Q: What does r2SCAN meta-GGA give for Nb2Ir3 in Immm, #71?
A: The formation energy from the elements is -0.5 eV/atom.